Computed values

Q: What does SevenNet-l3i5 (machine-learned potential) give for Sr₂SiO₄ (space group I4/mmm) (remark: without LO-TO splitting)?
A: The top zone-centre optical mode is 579 cm-1.

Q: What does DFT (PBEsol) give for Ta₂VN₃ (tantalum vanadium nitride) (space group Cm) (remark: without LO-TO splitting)?
A: The top zone-centre optical mode is 683 cm-1.